Crystal; Symmetry; Theory; Thermodynamic critical magnetic field at 0 K [mT]
Zr6TcPb2; P-62m; derived from r²SCAN and from Eliashberg theory (on PBEsol's linear response); 58